Computed values

DFT (r2SCAN) run on NbP in I4₁md, free-standing [110] NW (diameter 0.42 nm), wire stoichiometry Nb₂P₂, 4 atoms in the 1D unit cell (remark: the relaxation wasn't fully converged; magnetic here, unlike the bulk, perhaps spuriously) finished: DOS at EF = 0.242 states/(eV atom)
rev-vdW-DF2//r2SCAN+rVV10 run on otherwise clean Si(001)-2×1, strained by +1.5% in its plane, reaction BH2* → BH* + H* (decomposition of an adsorbed fragment; the group's H moves to a surface Si atom that is three or more bonds from its site, and its B atom bonds to a surface Si atom that is two bonds from its site) at the two atoms of one dimer (Si-BH2 and Si-H), 2.44 nm² cell (remark: not checked against measurements; a bare dimer is flat rather than buckled in some state; on this stretched face a flat dimer may be lower; other bonds change too; the surface rearranged as it relaxed) finished: energy change of the reaction = -0.40 eV
hybrid DFT (HSE06) run on cubic CeO₂, In_{Ce} finished: shortest In–O bond length, q = +2 = 2.12 Å, In off-site displacement, q = +2 = 0.46 Å, shortest In–O bond length, q = +1 = 2.11 Å, In off-site displacement, q = +1 = 0.37 Å, shortest In–O bond length, q = -1 = 2.35 Å, In off-site displacement, q = -1 = 0.00 Å
optB88-vdW//r2SCAN+rVV10 run on clean TiN(100), reaction imidazole → C3H3N2* + H* (by C-H scission, with the H going to the surface's N), supercell area of 1.16 nm² (remark: r2SCAN+rVV10 missed its lab check on barriers; its electronic state is in doubt) finished: barrier height measured from the adsorbed state = 1.20 eV, ΔE‡ relative to the separated reactants = 0.09 eV
rev-vdW-DF2 run on bond scission of adsorbed CHCO that gives CHC* and O* on tungsten (110) finished: length of the breaking C-O bond in the transition state = 1.60 Å, ν_imag of the transition state (magnitude, slab frozen) = 352 1/cm, transition-state net Bader charge of the adsorbate = -1.83 e, zero-point energy correction to the forward activation energy = -0.06 eV
r2SCAN on r2SCAN+rVV10 geometries run on OH-terminated α-cristobalite SiO₂(101) bearing 4.9 single Si–OH groups per square nanometer, C atom (in C3H9O3Si; bonded to 3 H and O) of the adsorbed product of the step O-SiMe3* + O3 → O-SiMe2(OOOMe)* (earlier: SiMe3(NMe2) binds at O-H and loses NMe2 as HNMe2), coverage 0.61 × 10¹⁴ cm⁻² (remark: the product may have lower forms) finished: Bader charge on C in the ground state = 0.42 e, Bader charge of C with the core hole (hole charge included) = -0.61 e, increase in the adsorbate's Bader electron population with the core hole (an overestimate of the charge transfer) = 0.06
r2SCAN+rVV10 run on single iridium adatom on suspended monolayer TiS₂ (1T polytype) without defects, at the first-order saddle point of the penetration path finished: deformation energy of the sheet = 3.52 eV
r2SCAN+rVV10 run on one zinc atom on a suspended hexagonal BN single layer with one nitrogen monovacancy, adsorbed state for incidence from below finished: Bader charge of Zn = 0.06 e, local magnetic moment on the Zn atom from Hirshfeld partitioning = 0.53 Bohr magnetons, net spin magnetization = 1 Bohr magnetons, shortest Zn–B interatomic distance = 2.22 Å